DFT results

formula; symmetry; case; method; result
C15 NbCr2; Fd-3m, No. 227; +2% biaxial strain in the (111) plane, other dimensions held; PBEsol; "DOS within ~0.2 eV of EF 1.100 states/eV per atom; total energy per atom referenced to zero strain 18.03 meV atom⁻¹; mean in-plane normal stress in the tension-positive convention 10.13 GPa"
Ca3La3Sn2 intermetallic; Pmmm, No. 47; -1.5% biaxial strain in the (001) plane; PBE+D3(BJ); DOS within ~0.2 eV of EF 1.000 states/eV per atom